DFT results

Q: What does r²SCAN and r²SCAN+rVV10 give for Au2(SeO3)2(SeO4) (Cmc2_1, #36)?
A: The refractive index for light polarized along the a axis is 2.056, the refractive index for light polarized along the b axis is 2.331 and the index of refraction for c-polarized light is 1.843.